Calculated properties

Q: What does HSE06 hybrid DFT give for Bi3PdGe2Sb3O18 (P312)?
A: The calculated electronic band gap is 2.5 eV.

Task: estimate the DFT (PBEsol) result for a (001) slab of Ba5Pd4S (P42/mmc).
Answer: specific surface energy 0.3 J/m^2

Task: estimate the r2SCAN meta-GGA result for NbMo2Ga (P42/mmc).
Answer: bulk elastic modulus 218 GPa

Task: estimate the r2SCAN+rVV10 result for Sc15Os5C19 (Cm).
Answer: spin polarization of the current (negative for minority spin) 0.00 %, rms electron velocity at the Fermi level 1.93 10⁵ m/s, lowest intraband plasma frequency over all polarization directions 1.05 eV, resistivity–MFP product 40.4 10⁻¹⁶ Ω m², minimum ρλ over the transport axes 30.3 10⁻¹⁶ Ω m² and highest ρλ among the transport axes 86.3 10⁻¹⁶ Ω m²

Q: What does r2SCAN with the coupling to phonons give for Ti3NbN4 (R-3m)?
A: The Sommerfeld constant from r2SCAN with any spin-orbit coupling correction included is 9.37 mJ/(mol K²).

Q: What does r2SCAN+U give for FeNbO4 (P-421m)?
A: The bulk elastic modulus is 213 GPa.

Q: What does HSE06 hybrid DFT give for Cs2P4O11 (P21212)?
A: The calculated Eg^dir is 6.60 eV, the calculated fundamental gap including spin–orbit effects is 6.60 eV, the ρ is 2.55 g cm⁻³ and the decomposition energy (negative if stable) is 6 meV atom⁻¹.

Task: estimate the r2SCAN meta-GGA result for a (21-31) slab of BaPt5 (P6/mmm).
Answer: work function Φ 4.3 eV

Task: estimate the r2SCAN+rVV10 result for Ca2PbO4 (Pbam).
Answer: net magnetization 0.0 μB/atom

Task: estimate the r2SCAN+rVV10 result for K3SnBi2 (Cmcm).
Answer: bulk elastic modulus 24 GPa

Task: estimate the r2SCAN meta-GGA result for a (100) slab of HgTl3 (Pm-3m).
Answer: specific surface energy 0.3 J/m^2

Q: What does r2SCAN meta-GGA give for BaRuGe3 (I4mm)?
A: The net magnetization is 0.0 μB/atom.